Calculated properties

[r²SCAN+rVV10] initially bare amorphous InGaZnO4, after adsorbing 12.0 HCl per nm², 1.16 nm² cell (remark: a rebuilt layer, which a real surface needn't reach; from a provisional projection; one patch of a glass that a learned potential made): mean H-O ICOHP for added hydrogen bonded to 1 O = -9.08 eV, avg. H-O bond order from ICOBI, added H on 1 O = 0.73
[r²SCAN + one-dimensional multiphonon theory with HSE06 coupling] GaN, Ru(Ga), net spin 0 μB at charge +1 and 1 μB at charge 0 (remark: other routes probably dominate; such values missed their lab check badly, and real capture can be far faster): direct MPE electron capture cross section at 300 K (initial charge +1) = 3.2e-16 cm², direct nonradiative multiphonon hole capture cross section at T = 300 K, initial charge state 0 = 3.6e-22 cm²
[B3LYP-D4/C-PCM] the aqueous cleavage of the Ge-Si bond of GeH2(SiH3)-SiH3 (a cluster model of SiGe) by HF with HCl, 3 further explicit waters, etchant at 1 mol/L, its parts already together, direct path with no adduct (remark: this method missed its lab check; ωB97M-V's barriers for Ge and SiGe are far above those from measured etch rates): free energy rise between the two structures that determine the ωB97M-V barrier (25 °C) = 171.4 kJ/mol
[RPBE//r²SCAN+rVV10] clean Si(100)-p(2×2) with buckled dimers, etch step CCl4(g) → CCl (on 3 Si) + 3 Cl (each on 1 Si), with the surface's Si-Si parted (CCl4 breaking its C-Cl bond), 1.18 nm² cell (remark: not checked against measurements): activation barrier relative to the initial state = -0.02 eV, energy of the transition state relative to the isolated reactants = 0.15 eV, activation barrier in the reverse direction = 4.98 eV, overall barrier (largest rise from any state to a later one) = 0.16 eV
[r²SCAN+rVV10//rev-vdW-DF2] cubic TaC (remark: not checked against measurements): formation energy per atom = -0.7 eV per atom [expt.: formation enthalpy -35 kcal/mol (298 K)]
[optB88-vdW//rev-vdW-DF2] RhCl(PF3)2_ads + H_ads → Rh(PF3)2_ads + HCl_ads over MnP-type RhSi(011) with Si termination (cell axes b < a < c) (remark: the same calculation in rev-vdW-DF2 missed its lab check): activation barrier from reactants adsorbed at infinite separation = 1.38 eV
[r2SCAN meta-GGA] amorphous mixed oxide of indium, gallium and zinc in the atomic proportions 3:1:2, O atom (neighbours In at 2.08 Å (which has 5 O), In at 2.08 Å (4 O), In at 2.18 Å (5 O); 3.31 Å from the defect) at an O vacancy (charge +1; the missing O was bonded to 2 In and 1 Ga; nearest metals In at 1.9 Å, In at 2.1 Å, Ga at 2.3 Å, In at 3.3 Å and In at 3.7 Å) (remark: not checked against measurements; a learned potential made the glass; it may ionize in a larger cell; this form is never the stable one in HSE06): Fermi contact coupling A_iso of ¹⁷O = -37.3 MHz, principal ¹⁷O HFCC (smallest in magnitude) = -26.5 MHz, principal ¹⁷O HFCC (middle in magnitude) = -26.9 MHz, principal ¹⁷O HFCC (largest in magnitude) = -58.7 MHz
[RPBE on r²SCAN+rVV10 geometries] one Cr atom on free-standing pristine monolayer h-BN, at 6% biaxial tension (remark: the same calculation in r2SCAN+rVV10 missed its lab check): E_ads at the most favorable site, referenced to the isolated atom, positive for binding = -0.07 eV, saddle-point energy for permeation relative to the free atom = 4.25 eV
[ωB97M-V/SMD//B3LYP-D4 with 12 explicit outer waters] the aqueous equilibrium [Cr(H2O)6]³⁺ + C5H7O2⁻ ⇌ [Cr(C5H7O2)(H2O)4]²⁺ + 2 H2O, ligand, in any protonation state: acetylacetonate (remark: this method missed its lab check; the method's mean absolute error on like measurements is 1.8 log units): log10 of the stability constant at 25 °C = 14.3, standard molar Gibbs energy of reaction at 25 °C = -81.8 kJ/mol
[DD-PBE0 on HSE06 geometries] wurtzite ZnO [P63mc], Pt on Zn's site, charge +2, spin 1, about C3v symmetry, nucleus: Zn with 4 O at 1.94 to 2.02 Å, 3.36 Å from the atom with the most spin, mean of 6 alike (remark: the ground state is unsure; the isotropic part lacks core polarization): isotropic hyperfine coupling constant of ⁶⁷Zn = -1.13 MHz, axial component (A∥ − A_iso)/2 of the ⁶⁷Zn hyperfine tensor = 0.64 MHz
[rev-vdW-DF2] SiF2CH3* → CH3* + SiF2* on Si-terminated tetragonal WSi2(112) (remark: not checked against measurements): reaction energy at infinite separation of the adsorbed species = -0.16 eV
[vdW-DF2] EtOH adsorbed on bare β-Mo2N(001), coverage 0.69 per nm², intact (remark: the surface is metastable, as it has a lower form): shortest O_ads–Mo_surf bond distance = 2.32 Å